Sr2SeS [R-3m]
functional: r²SCAN
average volume per atom: 29 Å^3/atom

SrSi4O9 [P321]
functional: r²SCAN
crystal density: 3.62 g/cm³
energy above the convex hull of competing phases: 49 meV per atom
cohesive energy (E_coh): 6.35 eV per atom

beta1-Cu3Al [Fm-3m], (110) surface
functional: r²SCAN
remark: on (110), O next to Al, H to Al and Cu
dissociation barrier of adsorbed H2O (r2SCAN): 0.61 eV
activation barrier Ea for dissociative adsorption of H2O(g) calculated with the r2SCAN functional: 0.06 eV
final-state energy for H2O dissociation onto adjacent sites (r2SCAN): -0.90 eV
ETS for H2O dissociation in r2SCAN: 0.056 eV

ErHgIn2 [P4/mmm]
functional: r2SCAN+rVV10
area-weighted mean surface energy from the Wulff construction: 1.13 J/m²
flatness of the equilibrium crystal habit: 1
equilibrium crystal shape (ECS) elongation: 1.01
particle sphericity from the Wulff construction: 0.97
E_f of a 5 nm nanoparticle: -0.300 eV per atom

CeNiPb(100) surface [F-43m], without spin polarization
functional: r²SCAN
surface energy σ: 1.1 J/m²

LiInSnO4 [P4_122]
functional: HSE
calculated direct band gap: 3.40 eV
calculated band gap in the presence of spin-orbit coupling: 3.25 eV

Ca7Mg4AuO12 [Cm]
functional: PBE0
E_f: -2.6 eV per atom

Rb2Ag2ZrS4 [C222]
functional: r2SCAN+rVV10
magnetic moment per atom: 0.0 μB per atom

DyIr2Si2(116) surface [I4/mmm]
functional: r²SCAN
vacuum work function: 4.1 eV

CdTeO4 [P2/c]
functional: HSE
E_f: -1.0 eV per atom

Sc6ZnTe2 [Pnma]
functional: r2SCAN+rVV10
K0: 72 GPa

HfMoO4 [C2/m]
functional: r²SCAN
crystal density: 8.18 g/cm³
energy above the convex hull of competing phases: 121 meV per atom
cohesive energy (E_coh): 6.73 eV per atom

Zr5N6 [P6_3/mcm]
functional: r²SCAN
average volume per atom: 13 Å^3/atom

Ti24Ge8C16O [P-6m2], no spin
functional: r²SCAN
E_f: -1.0 eV per atom

AgZnInTe3 [C2221]
functional: r2SCAN+rVV10
E_f: -0.4 eV per atom

GeSiTe3(0001) surface [P-31m]
functional: r2SCAN+rVV10
vacuum work function: 5.1 eV

AgZn2AlSe4 [I-42m]
functional: HSE
calculated direct band gap: 2.21 eV

Tl9SbTe6 [I4], (001) surface
functional: r2SCAN+rVV10
surface energy σ: 0.3 J/m²

LiCoPO4 [Cc]
functional: r2SCAN+U
K0: 65 GPa

Mg2VO3 [Immm]
functional: r2SCAN+U
K0: 173 GPa

Ru2Ge(210) surface [Pnma]
functional: r²SCAN
surface energy σ: 1.9 J/m²

CaTi2O5(101) surface [Pmmn]
functional: GGA-PBEsol
surface energy σ: 0.9 J/m²

Zr3C2 [R-3m], dilute limit of Pt doping
functional: r²SCAN
enthalpy of dissolution per Pt atom: 0.10 eV
dissolution energy of platinum at saturation: 2.51 eV
volume change per Pt solute atom: 17.1 Å³

YAlC(021) surface [Cmcm]
functional: r2SCAN+D4
vacuum work function: 2.9 eV